We ran r2SCAN+rVV10 on the reaction O-H* + benzaldehyde → O-(benzaldehyde·H)* on methylated amorphous SiO2 with 2.8 Si-CH3/nm² and 1.4 OH/nm² (model of SiOCH) (in-plane cell area 1.45 nm²) (remark: one patch of a glass that a learned potential made; the slab may have a lower form) and found that its H-O distance at the transition state (a bond that the reaction forms) is 1.00 Å, its C-O distance at the transition state (a bond that the reaction forms) is 2.19 Å, its O-H distance at the transition state (a bond that the reaction breaks) is 1.76 Å, its lower bound on the transition state's imaginary frequency is 258 cm-1 and its zero-point correction to the transition-state energy (relative to the separated reactants) is 0.06 eV.